Tl3ScSb2S6 (C2/m)
functional: r2SCAN+rVV10
conduction-band effective mass: 0.27 m₀

kononovite (NaMg(SO4)F)
functional: DFT-r2SCAN
conduction-band effective mass: 0.52 m₀

Ga2CrS4 (P-1)
functional: r2SCAN+rVV10
conduction-band effective mass: 0.39 m₀

CsK2Cd2Cl7 (I4/mmm)
functional: r2SCAN+rVV10
conduction-band effective mass: 0.50 m₀

C2H6NO4RbS2 (P21/c)
functional: r2SCAN+rVV10
conduction-band effective mass: 0.61 m₀

C14H12Br4 (P-1)
functional: r2SCAN+rVV10
conduction-band effective mass: 1.10 m₀

skutterudite CeFe4P12
functional: DFT-r2SCAN
conduction-band effective mass: 15.00 m₀

C6H14N2O2Si (P-1)
functional: r2SCAN+rVV10
conduction-band effective mass: 2.30 m₀

Cs2MnSnBr6 (Fm-3m)
functional: r2SCAN+U+rVV10
conduction-band effective mass: 0.38 m₀

RaAl2Se4 (I422)
functional: r2SCAN+rVV10
conduction-band effective mass: 0.31 m₀

GePoO4 (I41/amd)
functional: DFT-r2SCAN
conduction-band effective mass: 1.10 m₀

NaErSi2O6 (C2/c)
functional: DFT-r2SCAN
conduction-band effective mass: 0.46 m₀

GaAsS4 (P21/c)
functional: r2SCAN+rVV10
conduction-band effective mass: 1.10 m₀

InNbO4 (Pnc2)
functional: DFT-r2SCAN
conduction-band effective mass: 3.10 m₀

Na3ReO4(OH)2 (P21/m)
functional: DFT-r2SCAN
conduction-band effective mass: 7.20 m₀

C36H28N2NiO2 (P-1)
functional: r2SCAN+rVV10
conduction-band effective mass: 6.10 m₀

PtGeSeS2 (C2/m)
functional: r2SCAN+rVV10
conduction-band effective mass: 0.43 m₀

Pb3MgTa2O9 (P-3m1)
functional: DFT-r2SCAN
conduction-band effective mass: 0.31 m₀

ordered Ge0.0625Si0.9375 (P-1)
functional: DFT-r2SCAN
conduction-band effective mass: 0.29 m₀

AgCl2 (C2/m)
functional: r2SCAN+rVV10
conduction-band effective mass: 4.10 m₀

RbLi2Br2Cl (Cmcm)
functional: r2SCAN+rVV10
conduction-band effective mass: 0.41 m₀

MoO2 (R3m)
functional: r2SCAN+U+rVV10
conduction-band effective mass: 0.59 m₀

CsTa3O6(SeO3)2 (P-3m1)
functional: DFT-r2SCAN
conduction-band effective mass: 1.20 m₀

NaRuCl6 (R-3m)
functional: r2SCAN+rVV10
conduction-band effective mass: 4.40 m₀

Zr2Pt2SnGe (Pm)
functional: DFT-r2SCAN
conduction-band effective mass: 0.97 m₀

BeFeGe2O6 (C2/c)
functional: r2SCAN+U
conduction-band effective mass: 0.42 m₀

C2H2N10Rb2 (P21/c)
functional: r2SCAN+rVV10
conduction-band effective mass: 9.10 m₀

RbAg3HfSe4 (P-43m)
functional: r2SCAN+rVV10
conduction-band effective mass: 0.30 m₀

TiBr2Cl (Amm2)
functional: r2SCAN+U+rVV10
conduction-band effective mass: 8.60 m₀

AsPS3 (Ima2)
functional: r2SCAN+rVV10
conduction-band effective mass: 1.10 m₀

NZP-type CsHf2(PO4)3
functional: DFT-r2SCAN
conduction-band effective mass: 3.00 m₀

SrEuCu2S2F2 (P4mm)
functional: DFT-r2SCAN
conduction-band effective mass: 0.35 m₀